anatase (titanium dioxide), (F(O)–H(i)) defect complex, charge +2, atom: O with 1 H at 0.98 Å and 3 Ti at 2.08 to 2.19 Å, 1.0 Å from the defect by PBEsol ΔSCF on r²SCAN geometries (remark: such values missed their lab check) → ΔE_B(O 1s) relative to the perfect crystal 1.72 eV
amorphous 4:2:3 indium-gallium-zinc oxide, O atom (neighbours Ga at 1.91 Å (which has 4 O), Zn at 2.03 Å (4 O), In at 2.11 Å (4 O), In at 2.22 Å (5 O); 2.43 Å from the defect) at an O vacancy (charge +2; the missing O was bonded to 2 In, 1 Ga and 1 Zn; nearest metals In at 2.0 Å, Zn at 2.3 Å, Ga at 2.3 Å, In at 2.7 Å and In at 3.4 Å) by HSE06 ΔSCF on r²SCAN geometries (remark: not checked against measurements; a learned potential made the glass; the structure isn't a minimum in HSE06; without the cell's charged background, about 0.2 eV higher per unit of positive charge) → O 1s core-level binding energy shift relative to the O average in the defect-free film 0.80 eV